{"compound": "dissociation step *Al(CH3)Cl → *AlCl + *CH3 on the (110) facet of IrAl terminated by both Al and Ir", "method": "harmonic transition-state theory on r2SCAN+rVV10//rev-vdW-DF2", "remark": "the same calculation in rev-vdW-DF2 missed its lab check on barriers; no saddle was found on the path", "log10 of the forward rate constant in s⁻¹ at 200 °C": 10.4, "log10 of the forward rate constant in s⁻¹ at 300 °C": 10.8, "log10 of the forward rate constant in s⁻¹ at 400 °C": 11.1, "log10 of the reverse rate constant in s⁻¹ at 300 °C, per site at unit coverages": 9.0}